DFT results

Task: estimate the r²SCAN+rVV10 result for I4/mcm CuAl₂(211) grown on I4̄2d CuPN₂(110) (remark: this method failed a lab check: work of separation).
Answer: work of separation 2.30 J/m^2

Q: What does r²SCAN+rVV10 give for Pm3̄m ThTe(110) grown on C2/c V₂Se₉(110) (remark: this method failed a lab check: work of separation)?
A: The work of separation is 1.98 J/m^2.

Q: What does r²SCAN+rVV10 give for P6/mmm TaB₂(101̄1) grown on Pnma HfSi(110)?
A: The work of separation is 2.71 J/m^2, the shortest nearest-neighbor distance across the interface is 2.17 Å and the contact potential difference Φ(TaB₂) − Φ(HfSi) is 0.73 eV.

Q: What does r²SCAN+rVV10 give for Pm3̄m NdHg(110) grown on Cc Cu₂GeS₃(010) (remark: this method failed a lab check: work of separation)?
A: The work of separation is 2.16 J/m^2.

Task: estimate the r²SCAN+rVV10 result for P63/mcm Sc5Ge3(10-10) on Pmc21 AlInN2(100) [wurtzite (11-20)] (remark: this method failed a lab check: work of separation).
Answer: work of separation 3.10 J/m^2

Q: What does r²SCAN+rVV10 give for Pm3̄m LuMg(110) grown on Pnma GeS(001) (remark: this method failed a lab check: work of separation)?
A: The work of separation is 2.73 J/m^2.

Task: estimate the r²SCAN+rVV10 result for a Sb(0001) coating on TiSi₂(010) (C49 type).
Answer: work of separation 0.98 J/m^2, min(W_sep, 2γ_metal) 0.60 J/m^2, contact angle 0 ° and interfacial distance 2.12 Å

Task: estimate the r²SCAN+rVV10 result for Pt(111) on Sr-ended SrHfO3(010) (orthorhombic perovskite structure) (remark: this method failed a lab check: a work of adhesion's change between two substrates).
Answer: work of separation 1.09 J/m^2, min(W_sep, 2γ_metal) 1.09 J/m^2 and contact angle 119 °

Task: estimate the r²SCAN+rVV10 result for a Co(0001) coating on rutile-structured IrO₂(110) (remark: this method failed its lab check).
Answer: work of separation 2.97 J/m^2, min(W_sep, 2γ_metal) 2.97 J/m^2 and contact angle 80 °

Task: estimate the r²SCAN+rVV10 result for a Ru(0001) coating on FeSi-structured RhSi(110) (remark: this method failed its lab check).
Answer: work of separation 4.01 J/m^2, min(W_sep, 2γ_metal) 4.01 J/m^2 and contact angle 76 °

Q: What does r²SCAN+rVV10 give for P6/mmm YB₂(112̄0) grown on I4̄2m Cu₂CdGeSe₄(001) (remark: this method failed a lab check: work of separation)?
A: The work of separation is 2.01 J/m^2.

Task: estimate the r²SCAN+rVV10 result for I-42d MgGeAs2(110) on P-4m2 AlGaAs2(112) [zincblende (110)], fit 2.
Answer: work of separation 1.64 J/m^2, distance between the closest film and substrate atoms 2.41 Å and interfacial dipole -0.25 eV

Q: What does r²SCAN+rVV10 give for P6₃/mcm Nb₅N₆(0001) grown on P6₃/mmc WSe₂(0001) (remark: this method failed a lab check: work of separation)?
A: The work of separation is 1.18 J/m^2.

Q: What does r²SCAN+rVV10 give for F-43m GaAs(110) on I-42d CuInSe2(110)?
A: The work of separation is 1.33 J/m^2, the distance between the closest film and substrate atoms is 2.35 Å and the interfacial dipole is -0.08 eV.

Q: What does r²SCAN+rVV10 give for P4/nmm SnO(001) grown on P6₃/mmc Zr₂N₂S(0001)?
A: The work of separation is 0.29 J/m^2, the shortest nearest-neighbor distance across the interface is 3.24 Å and the interfacial dipole is -0.30 eV.

Q: What does r²SCAN+rVV10 give for I4₁/amd YSi₂(001) grown on P6₃/mmc BaAgP(101̄0) (remark: this method failed a lab check: work of separation)?
A: The work of separation is 1.15 J/m^2.